DFT results

[r2SCAN+rVV10] TaNiP [Pnma]: calculated band gap = 0.00 eV
[HSE06 hybrid DFT] MoSTe [Imm2], two-dimensional structure, 1 layer: calculated band gap = 1.63 eV
[r2SCAN meta-GGA] Mg2NbIr [F-43m], (110) slab, 13.5 Å film: calculated band gap = 0.00 eV
[PBEsol+DMFT] μ-Ta6Fe7, (10-11) slab, 4.1 Å film: calculated band gap = 0.00 eV
[HSE06 hybrid DFT] MoPd3 [R-3m], (11-20) slab, 4.1 Å film: calculated band gap = 0.00 eV
[HSE12] Fe2Co3Pt5 [P4/mmm], (110) slab, 7.6 Å film: calculated band gap = 0.00 eV
[r2SCAN+rVV10] Ti3Ni2AgAl15 [Cm]: calculated band gap = 0.00 eV
[BEEF-vdW] MgZrCo [Cmcm], (110) slab, 12.4 Å film: calculated band gap = 0.00 eV
[HISS] Li2Nb2Se3S [P3m1], (11-20) surface, 8.6 Å film: calculated band gap = 0.47 eV
[PBEsol+DMFT] Cs2VF4 [I4/mmm], (100) slab, 4.2 Å film (remark: not the ground state): calculated band gap = 3.55 eV
[HSE06+D3(BJ)] ZrHf2Se3S3 [Cm]: calculated band gap = 1.41 eV
[HSE06 hybrid DFT] Zn6S5Se [P31m], (10-10) slab, 5.7 Å film: calculated band gap = 3.72 eV
[DFT (PBEsol)] RuCo2NiPtAl5 [Amm2]: calculated band gap = 0.00 eV
[PBE0] La4P4SeS3 [Pmn21]: calculated band gap = 1.38 eV
[DFT (PBEsol)] Ti3Ru2Pt [P4/mmm], (110) slab, 8.8 Å film: calculated band gap = 0.00 eV
[r2SCAN meta-GGA] SrAgAl3Ga3 [P4mm]: calculated band gap = 0.00 eV